Al2AsBi (space group No. 160); DFT (LDA); volume: 26.6 Å³ per atom